Computed values

Q: What does RPBE on r2SCAN geometries give for slip along [100] on the (001) plane of orthorhombic ZrSi2 (Cmcm) (slip cut through an interlayer gap of 1.83 Å, lattice constants b > a > c) (remark: not checked against measurements)?
A: The unstable stacking-fault energy, relaxed only along the normal is 1785 mJ/m².

Task: estimate the r2SCAN meta-GGA result for slip by 1/2[1-10] on the (111) plane in cubic AlSb (F-43m) (shuffle set, normal strain of −3% (negative = compressive), energies as enthalpies at that constant normal stress) (remark: not checked against measurements).
Answer: unstable stacking-fault energy, relaxed only along the normal 999 mJ/m², u_max/u_slip on the γ-line, with relaxation only perpendicular to the slip plane 0.5 and maximum restoring stress, relaxation along the plane normal only 7.90 GPa

Q: What does HSE06 on r2SCAN geometries give for slip by 1/2[110] on (001) in GaSb (F-43m) (between atomic planes 1.53 Å apart) (remark: not checked against measurements)?
A: The unstable stacking-fault energy, relaxed only along the normal is 1675 mJ/m².

Q: What does LDA on r2SCAN geometries give for slip by 1/3[-12-10] on (10-10) in CdSe (P63mc) (between atomic planes 2.51 Å apart) (remark: not checked against measurements)?
A: The unstable stacking-fault energy, relaxed only along the normal is 517 mJ/m².

Q: What does LDA on r2SCAN geometries give for slip by 1/2[1-10] on (111) in BN (F-43m) (in the shuffle set) (remark: not checked against measurements)?
A: The unstable stacking-fault energy, relaxed only along the normal is 7367 mJ/m².

Q: What does PBEsol on r2SCAN geometries give for slip by 1/3[11-20] on the (0001) plane in hexagonal MoP (P-6m2) (remark: not checked against measurements)?
A: The unstable stacking-fault energy, relaxed only along the normal is 2618 mJ/m².

Task: estimate the LDA on r2SCAN geometries result for slip by 1/6[11-2] on (111) in SiC (F-43m) (in the glide set, under 3% compressive strain along the plane's normal, counting the work against that constant stress) (remark: not checked against measurements).
Answer: unstable stacking-fault energy, relaxed only along the normal 3262 mJ/m² and generalized stacking fault energy (GSFE) at the end of the slip path, relaxed only normal to the fault plane 25.7 mJ/m²

Q: What does RPBE on r2SCAN geometries give for slip by 1/2[1-11] on (110) in Sn (I41/amd) (remark: not checked against measurements)?
A: The unstable stacking-fault energy, relaxed only along the normal is 363 mJ/m².

Task: estimate the PBEsol on r2SCAN geometries result for slip along [10-1] on the (101) plane of tetragonal SnO2 (P42/mnm) (d = 1.03 Å between the atomic planes on either side of the cut) (remark: not checked against measurements).
Answer: unstable stacking-fault energy, relaxed only along the normal 3082 mJ/m²

Q: What does LDA on r2SCAN geometries give for slip by 1/2[1-10] on the (111) plane in cubic Rh (Fm-3m) (remark: not checked against measurements)?
A: The γus (normal and lateral relaxation) is 547 mJ/m².

Q: What does LDA on r2SCAN geometries give for slip by 1/6[11-2] on the (111) plane in cubic CdS (F-43m) (glide-set slip next to an existing ISF, twinning path) (remark: not checked against measurements)?
A: The unstable stacking energy measured from the perfect lattice, with relaxation only perpendicular to the slip plane is 701 mJ/m² and the generalised planar fault energy at full slip, measured from the fault-free crystal, with relaxation restricted to the normal direction is -2.0 mJ/m².

Q: What does PBEsol on r2SCAN geometries give for slip by 1/3[-12-10] on (10-10) in Ru (P63/mmc) (remark: not checked against measurements)?
A: The unstable stacking-fault energy, relaxed only along the normal is 1260 mJ/m².

Q: What does r2SCAN meta-GGA give for slip along [001] on the (100) plane of cubic RuSi (Pm-3m) (remark: not checked against measurements)?
A: The unstable stacking-fault energy, relaxed only along the normal is 1253 mJ/m², the u_max/u_slip on the γ-line, with relaxation only perpendicular to the slip plane is 0.5 and the maximum restoring stress, relaxation along the plane normal only is 16.19 GPa.

Task: estimate the LDA on r2SCAN geometries result for slip by 1/6[11-2] on the (111) plane in cubic BP (F-43m) (glide-set slip) (remark: not checked against measurements).
Answer: unstable stacking-fault energy, relaxed only along the normal 2838 mJ/m² and generalized stacking fault energy (GSFE) at the end of the slip path, relaxed only normal to the fault plane 43.0 mJ/m²

Task: estimate the PBEsol on r2SCAN geometries result for slip by 1/3[1-100] on the (0001) plane in hexagonal ZnO (P63mc) (glide-set plane, stretched 3% along the slip-plane normal, with the work term of that constant normal stress included in the energy) (remark: not checked against measurements).
Answer: unstable stacking-fault energy, relaxed only along the normal 804 mJ/m² and generalized stacking fault energy (GSFE) at the end of the slip path, relaxed only normal to the fault plane 43.3 mJ/m²

Task: estimate the HSE06 on r2SCAN geometries result for slip by 1/2[1-10] on the (111) plane in cubic CdTe (F-43m) (shuffle-type slip, 10×10²⁰ e⁻/cm³ of free carriers) (remark: not checked against measurements).
Answer: γus (normal and lateral relaxation) 275 mJ/m²

Q: What does LDA on r2SCAN geometries give for slip by 1/2[110] on the (001) plane in cubic HfC (Fm-3m) (remark: not checked against measurements)?
A: The unstable stacking-fault energy, relaxed only along the normal is 3353 mJ/m².

Task: estimate the LDA on r2SCAN geometries result for slip by 1/3[1-100] on the (0001) plane in hexagonal BeO (P63mc) (glide set, ε∥ = −2% (biaxial, in the slip plane, tension positive)) (remark: not checked against measurements).
Answer: unstable stacking-fault energy, relaxed only along the normal 2127 mJ/m² and generalized stacking fault energy (GSFE) at the end of the slip path, relaxed only normal to the fault plane 45.4 mJ/m²

Q: What does r2SCAN meta-GGA give for slip by 1/2[1-10] on (111) in ZnTe (F-43m) (in the shuffle set, with 10×10²⁰ free electrons per cm³) (remark: not checked against measurements)?
A: The unstable stacking-fault energy, relaxed only along the normal is 531 mJ/m², the u_max/u_slip on the γ-line, with relaxation only perpendicular to the slip plane is 0.5 and the maximum restoring stress, relaxation along the plane normal only is 3.95 GPa.

Q: What does LDA on r2SCAN geometries give for slip by 1/3[-1-123] on the (11-22) plane in hexagonal ZnS (P63mc) (d = 1.22 Å between the atomic planes on either side of the cut) (remark: not checked against measurements)?
A: The unstable stacking-fault energy, relaxed only along the normal is 1459 mJ/m².

Q: What does PBEsol on r2SCAN geometries give for slip by 1/3[-12-10] on the (10-10) plane in hexagonal InP (P63mc) (slip between the closely spaced atomic planes, d = 1.20 Å) (remark: not checked against measurements)?
A: The unstable stacking-fault energy, relaxed only along the normal is 1636 mJ/m².

Q: What does RPBE on r2SCAN geometries give for slip by 1/2[1-10] on the (110) plane in cubic HfN (Fm-3m) (biaxially stretched by 2% in the plane) (remark: not checked against measurements)?
A: The unstable stacking-fault energy, relaxed only along the normal is 1107 mJ/m².

Task: estimate the r2SCAN meta-GGA result for slip by 1/2[1-10] on the (111) plane in cubic C (Fd-3m) (on the shuffle plane, slip plane compressed equibiaxially by 2%) (remark: not checked against measurements).
Answer: unstable stacking-fault energy, relaxed only along the normal 9384 mJ/m², u_max/u_slip on the γ-line, with relaxation only perpendicular to the slip plane 0.5 and maximum restoring stress, relaxation along the plane normal only 139.42 GPa

Task: estimate the RPBE on r2SCAN geometries result for slip by 1/2[1-11] on the (110) plane in cubic RuTi (Pm-3m) (remark: not checked against measurements).
Answer: γus (normal and lateral relaxation) 1468 mJ/m²